Simulation summary

Task: estimate the SG4 result for Nb2WMo8(001) surface (C2/m) (20.4 Å film) (remark: doubtful: it includes the strain energy of another functional's geometry).
Answer: surface energy per unit area 3.5 J/m^2

Q: What does DFT-r2SCAN give for a neutral La monovacancy (V(La)) (next to 1 S, 2 Se and 3 Te) in ordered LaTe0.5Se0.25S0.25 (P2/m) (32-atom cell, from the pure elements)?
A: The formation energy E_f is 2.1 eV.

Task: estimate the mBEEF result for a neutral Zr antisite on the Sc site (Zr(Sc)) (9-fold site) in Sc2Zr2BiAs (I4mm) (30-atom cell).
Answer: DOS within ~0.4 eV of E_F 0.802 states/eV per atom

Q: What does rVV10 give for In6TeS2Se3 (Cm) (remark: without LO-TO splitting)?
A: The highest optical phonon frequency at Γ is 269 cm^-1.

Q: What does DFT-r2SCAN give for Fe5B2Ga (I4/mcm)?
A: The atomic volume is 10 Å3/atom.

Task: estimate the DFT-r2SCAN result for a neutral H interstitial defect (H(i)) in VMo2 (I4/mmm) (27-atom cell).
Answer: DOS within ~0.4 eV of E_F 0.515 states/eV per atom

Q: What does DFT-PBEsol give for Sr2IrGe(110) surface (Amm2) (9.5 Å film)?
A: The DOS within ~0.2 eV of E_F is 0.598 states/eV per atom.

Q: What does DFT-r2SCAN give for LaAgGa2Al(100) surface (I-4m2) (6.4 Å film)?
A: The average distance from each atom to its closest neighbor is 2.701 Å, the distance between the top and bottom atomic planes of the slab is 4.838 Å and the minimum distance between any two atoms is 2.437 Å.

Task: estimate the PET-MAD-S 1.6 (machine-learned potential) result for ordered Pb4SnS4Te0.5Se0.5 (Amm2).
Answer: atomic volume 28 Å3/atom

Task: estimate the DFT-HSE06 result for Nb2RhAu2(010) surface (Immm) (8.0 Å film).
Answer: DOS within ~0.2 eV of E_F 0.629 states/eV per atom

Q: What does DFT-r2SCAN give for a neutral C vacancy (site 1 of 4) in MoSi3C4 (P1) (32-atom cell)?
A: The average displacement of first-nearest-neighbor atoms away from the defect site is 0.093 Å.

Q: What does DFT-PBEsol give for Zr3VN (C2/m)?
A: The DOS within ~0.4 eV of E_F is 0.895 states/eV per atom.

Q: What does DFT-r2SCAN give for a neutral P antisite on the Ga site (P(Ga)) (next to 4 Sb) in ordered In0.5Ga0.5P0.25Sb0.75 (Amm2) (32-atom cell, from the pure elements)?
A: The formation energy E_f is 1.9 eV.

Task: estimate the vdW-DF-cx result for an In atom occupying an Au lattice site (In(Au)) in Sr3Pt7Au2 (C2/m) (1 in 6) (remark: doubtful: it includes the strain energy of another functional's geometry).
Answer: substitution energy E_sub -0.2 eV

Q: What does HISS give for Mg3Ga(311) surface (Pm-3m) (11.7 Å film)?
A: The DOS within ~0.2 eV of E_F is 0.333 states/eV per atom.

Q: What does PET-OMat-S (machine-learned potential) give for Co4InO8(001) surface (F-43m) (4.1 Å film)?
A: The surface energy per unit area is 0.6 J/m^2.

Task: estimate the WC result for a C atom occupying a P lattice site (C(P)) (9-fold site) in TiIrP (P31m) (1 in 9) (remark: doubtful: it includes the strain energy of another functional's geometry).
Answer: substitution energy E_sub 3.0 eV

Q: What does PBEsol+D3(BJ) give for Te substituting for Sb (site 2 of 8) in Ga5Al3Sb8 (Cm) (1 in 24) (remark: doubtful: it includes the strain energy of another functional's geometry)?
A: The substitution energy E_sub is 0.3 eV.

Q: What does DFT-PBEsol give for AgIn2AsTe2 (I-4m2) (remark: doubtful: it relaxed to a cell whose proportions differ from the given one's by over 8%)?
A: The Voigt–Reuss–Hill shear modulus is 16.84 GPa, the Young's modulus (Voigt–Reuss–Hill average) is 45.21 GPa, the ν_H is 0.342, the polycrystalline longitudinal sound velocity is 3.454 km s⁻¹, the v_t (polycrystal) is 1.691 km s⁻¹ and the θ_D^el is 179.3 K.

Task: estimate the HISS result for LaOH(11-20) surface (R-3m) (10.0 Å film).
Answer: ionization potential 4.9 eV

Task: estimate the DFT-HSE06 result for CaMg5Se6(010) surface (C2/m) (11.7 Å film).
Answer: computed band-gap energy 1.9 eV

Q: What does v2-sregTM give for a Si atom occupying a Ga lattice site (Si(Ga)) (next to 4 N) in Ga3AlN3As (Cm) (16.7% Si)?
A: The DOS within ~0.4 eV of E_F is 0.083 states/eV per atom.

Q: What does r2SCAN-L give for a Sb atom occupying a Ge lattice site (Sb(Ge)) (site 2 of 2) in ordered Ba0.5Ca0.5RhGe (P4mm) (1 in 8) (remark: doubtful: it includes the strain energy of another functional's geometry)?
A: The substitution energy E_sub is 0.0 eV.

Task: estimate the r2SCAN+D3(BJ) result for HfZr2TiS8 (Cm).
Answer: cell length a 24.06 Å, b lattice parameter 3.601 Å and lattice constant c 6.234 Å

Q: What does DFT-r2SCAN give for K5AuP2(11-20) surface (R-3m) (13.9 Å film) (remark: doubtful: it includes the strain energy of another functional's geometry)?
A: The surface energy per unit area is 0.4 J/m^2.

Task: estimate the DFT-HSE06 result for CdO (Fm-3m) (remark: doubtful: the average over energy may be far from the value at the Fermi level itself, and can even change the other way).
Answer: DOS within ~0.4 eV of E_F 0.017 states/eV per atom

Task: estimate the DFT-r2SCAN result for In6GaAs3Sb4 (Cm).
Answer: mean As–neighbor distance (4 nearest neighbors) 2.648 Å

Task: estimate the DFT-r2SCAN result for Pb5CdS6(10-10) surface (P-3m1) (3.6 Å film).
Answer: CBM depth below vacuum 3.5 eV

Q: What does DFT-r2SCAN give for a neutral Zn monovacancy (V(Zn)) (site 3 of 8) in ordered ZnS0.125Se0.875 (P3m1) (48-atom cell, from the pure elements)?
A: The formation energy E_f is 3.7 eV.

Q: What does rev-vdW-DF2 give for a nanosheet of LiC12 (P6/mmm) (3 layers) (remark: doubtful)?
A: The work function φ is 3.5 eV.

Task: estimate the DFT-r2SCAN result for Pt substituting for Rh in RhCo7 (Fm-3m) (1 in 4).
Answer: DOS within ~0.4 eV of E_F 0.797 states/eV per atom, spin polarisation near the Fermi level -66.46 %, total spin magnetic moment of the cell 56.4 μB and highest spin magnetic moment among all atomic sites 2.006 μB

Q: What does PET-OMat-S (machine-learned potential) give for a Se atom occupying a Br lattice site (Se(Br)) in K2PtCl6-type K2RuBr6 (1 in 24)?
A: The substitution energy E_sub is 1.2 eV.